First-principles data

According to r²SCAN, neutral antisite calcium on the barium sublattice (CaBa) (site 2 of 2) in CaBa3Te4 (Cmmm, #65) (32-atom supercell, referenced to the pure elements) has a formation energy E_f of 0.46 eV.
At the r²SCAN level, InAu5 (P2/m, #10) shows a theoretical bandgap of 0.00 eV.
At the r²SCAN level, the (010) surface of RuSn4 (Ccce) (11.8 Å film) shows a mean nearest-neighbour (NN) spacing of 2.710 angstrom, a separation of the film's two opposite outermost atomic planes of 8.558 angstrom and a shortest interatomic distance d_min of 2.682 angstrom.
At the HISS level, the (101) surface of Nb5VW4 (P4/mmm) (9.4 Å film) shows a theoretical bandgap of 0.00 eV.
According to r²SCAN, the (100) surface of WMo2Ge4Si2 (Fmm2) (9.2 Å film) has a γ_surf of 1.96 J/m2.
According to r²SCAN+D3(BJ), sulfur-site arsenic (AsS) (site 2 of 4) in TiHfS2Se2 (P3m1, #156) (substituted fraction x = 1/12) has a ΔE_sub of 2.84 eV.
According to LDA, the (010) surface of RuIrCo4 (Amm2) (5.2 Å film) has a net magnetic moment μ of 1.14 μB/atom.
According to r²SCAN, the (0001) face of hexagonal close-packed barium metal (3.6 Å thick) has a mean nearest-neighbour (NN) spacing of 4.510 angstrom, a separation of the film's two opposite outermost atomic planes of 0.000 angstrom and a shortest interatomic distance d_min of 4.510 angstrom.
At the PBEsol level, a (10-10) film of Ti3Pd3Ge2Si (about 11 Å thick (on the ordered crystal's own axes), with Sn for the outermost Ge) shows a workfunction of 4.07 eV.
According to r²SCAN, copper-site platinum (PtCu) in CuNi3La2As4 (P-4m2, #115) (substituted fraction x = 1/4) has a density of states within about 0.4 eV of the Fermi energy of 0.395 states/eV per atom.
At the LDA level, tungsten-site titanium (TiW) in hexagonal tungsten carbide (P-6m2, #187) (substituted fraction x = 1/18) shows a density of states within about 0.4 eV of the Fermi energy of 0.263 states/eV per atom.
At the HSE06 level, the (110) face of Ta4ZrC5 (I4/mmm, #139) (9.0 Å thick) (remark: doubtful: it includes the strain energy of another functional's geometry) shows a γ_surf of 1.58 J/m2.
At the PBEsol level, a (100)-oriented film of Ni2CoTa (~7 Å thick, outermost Co replaced by Mn) shows a density of states within about 0.2 eV of the Fermi energy of 0.876 states/eV per atom, a spin polarization near the Fermi level of -0.07 % and a largest single-site spin moment (m_max) of 3.522 Bohr magnetons.
At the r²SCAN+D3(BJ) level, NbHf2TiO8 (Cmmm, #65) shows a largest single-site spin moment (m_max) of 0.696 Bohr magnetons.
At the PBEsol level, the (010) face of Bi2Pb2RbCs (Imm2, #44) (7.0 Å thick) shows a theoretical direct gap E_g,dir of 0.531 eV.
At the OFR2 level, blue gold (In2Au) shows a density of states within about 0.4 eV of the Fermi energy of 0.338 states/eV per atom.